Calculated properties

At the ωB97M-V//ωB97X-D3(BJ) level, gaseous GeH2(NCMe) (name: (acetonitrile)dihydridogermanium) shows a Ge 4p share of the extra electron's orbital in the fragmented anion of 99 % and a root-mean-square radius of the extra electron's orbital in the fragmented anion of 2.0 Å. At the ωB97M-V//ωB97X-D3(BJ) level, gaseous GeCl2(OMe2) (name: dichloro(dimethyl ether)germanium) shows a Ge 4p share of the extra electron's orbital in the fragmented anion of 85 %, a Cl 3p share of the extra electron's orbital in the fragmented anion of 12 % and a root-mean-square radius of the extra electron's orbital in the fragmented anion of 1.9 Å.